| compound | space group | system | functional | remark | result |
|---|---|---|---|---|---|
| ThCs2Br5I | I4mm, No. 107 | uniaxial strain ∥ [100]: -1.6% | HSE06 | - | unit cell dimension c 11.84 Å; calculated density 4.320 g/cm³; mean nearest-neighbour distance 3.126 Å; minimum first-shell distance around Cs 4.041 Å; first-shell Cs bond distance (max.) 4.191 Å; average lateral strain 0.486 % |
| In2CuAgTe4 | I-42m, No. 121 | ε_biax = +2% in the (001) plane, all other strains zero | PBEsol | without LO-TO splitting | highest optical phonon frequency at Γ 163 cm-1 |
| GaTiLaGe2 | I-4m2, No. 119 | - | PBEsol | - | G_VRH 43.85 GPa; Hill-averaged Young's modulus 113.3 GPa; elastic stiffness c11 148.0 GPa; elastic stiffness c12 73.30 GPa; elastic stiffness c13 60.15 GPa; elastic stiffness c33 135.8 GPa |
| VMnAl | I4mm | - | MACE-MPA-0 (machine-learned potential) | without LO-TO splitting | highest optical phonon frequency at Γ 343 cm-1 |